Computed values

InAl$_{2}$NP$_{2}$ in I$\bar{4}$m2, (100) face, 7.5 Å thick film
functional: HISS
computed minimum direct band gap: 1.729 eV